| Compound | Case | Method | Remark | Principal ²⁷Al hyperfine value (smallest in size) [MHz] | Principal ²⁷Al hyperfine value (middle in size) [MHz] | Principal ²⁷Al hyperfine value (largest in size) [MHz] |
|---|---|---|---|---|---|---|
| aluminum nitride (AlN) | point defect P_N, charge +3, spin 1/2, about C1 symmetry, nucleus: Al with 4 N at 1.87 to 1.91 Å, 4.97 Å from the atom with the most spin | HSE06 | a lower, rearranged state exists; the isotropic part lacks core polarization | 5.76 | 5.83 | 11.6 |